Simulation summary

When H_i point defect near the interface of a-Al2O3 on a-SiO2 (3.0 Å into the amorphous Al2O3 from interface 1, bonded to 1 O at charge +1, bonded to 2 Al at charge -1) is calculated with DFT-HSE06 (remark: one site in one model; a metastable level; includes a wider rearrangement of the stack; the H stays a proton, with its electrons on the stack's own atoms; its depth differs with its charge; this method missed its lab check; includes rebonding), the unrelaxed trap level (0 → +1, initial-state geometry) above the valence band top of amorphous Al2O3 is 1.32 eV, the E_relax after vertical transition (0 → +1) is 3.39 eV and the mass-weighted structural difference between the equilibrium geometries in charge states +1 and 0 is 18.9 amu^½ Å.